Simulation summary

Task: estimate the SevenNet-l3i5 (machine-learned potential) result for Ge1 H6 Mg1 (space group R3̄).
Answer: lowest optical phonon frequency at Γ (imaginary shown as negative) 222.0 1/cm

Q: What does SevenNet-l3i5 (machine-learned potential) give for Al2 Mg3 O6 (space group R3m)?
A: The GH is 53.59 GPa, the VRH-averaged elastic modulus E is 144.2 GPa, the elastic stiffness constant C11 is 230.1 GPa, the elastic stiffness constant C12 is 146.9 GPa, the elastic stiffness constant C13 is 91.98 GPa and the elastic stiffness constant C33 is 276.3 GPa.

Task: estimate the PET-MAD-S 1.6 (machine-learned potential) result for Ge1 S4 Tl2 (space group C2/m).
Answer: B0 37 GPa

Task: estimate the HSE06+D3(BJ) result for Br6 Hf1 V1 (space group P3̄1m) (spins parallel).
Answer: max. atomic spin moment ms 2.581 μ_B

Task: estimate the PET-OMat-S (machine-learned potential) result for Pb3SnS4 (space group C2/c) (-0.5% uniaxial strain along [001]).
Answer: E_strain 0.102 meV/atom and uniaxial stress (+ tensile, − compressive) -0.247 GPa

Q: What does SevenNet-0 (machine-learned potential) give for Cl1 F3 H2 Na6 (space group Cm)?
A: The B0 is 25 GPa.

Q: What does r2SCAN give for Sr2MgPBi (space group P4/mmm)?
A: The density ρ is 4.451 g/cm3, the average nearest-neighbor distance is 2.888 Å, the cell length a is 5.827 Å, the c lattice constant is 4.829 Å and the average Mg-site bond length (2 nearest neighbors) is 2.415 Å.

Task: estimate the BEEF-vdW result for Si2AsP (space group Amm2) (remark: doubtful: it includes the strain energy of another functional's geometry).
Answer: formation energy per atom 0.1 eV/atom

Q: What does LDA give for Al5 In2 N8 Sc1 (space group Cm)?
A: The computed VBM–CBM gap is 2.2 eV.

Q: What does PET-OMat-S (machine-learned potential) give for Al4 Pd5 Y1 (space group P4/mmm) (on the lattice of ScPd5Al4)?
A: The B0 is 151 GPa.

Task: estimate the LDA result for Fe4 Re1 V1 (space group F4̄3m) (+2% biaxial strain in the (001) plane).
Answer: computed VBM–CBM gap 0.0 eV

Q: What does HSE06 give for Ca2 I1 N2 (space group C2/c) (remark: doubtful: it includes the strain energy of another functional's geometry)?
A: The formation energy per atom is -0.9 eV/atom.

Q: What does PBEsol give for Ta5V3N8 (space group Amm2)?
A: The B0 is 354 GPa.

Q: What does PBEsol give for Co1 Ir1 Mg1 Sn1 (space group F4̄3m) (+1.5% biaxial strain in the (110) plane) (remark: doubtful: the differences between the cells may be largely numerical noise or rounding)?
A: The MAE (positive for easy axis) is 0.003 meV/atom and the K_MCA (> 0 for an easy axis) is 0.029 MJ/m³.

Q: What does PET-OMat-S (machine-learned potential) give for Al1 Cu2 Fe4 Hf4 In3 Rh2 (space group Fmm2) (remark: not the ground state)?
A: The lowest optical phonon frequency at Γ (imaginary shown as negative) is 92.21 1/cm.

Task: estimate the HSEsol result for BaTiPb2O6 (space group P4mm).
Answer: computed smallest direct gap 2.139 eV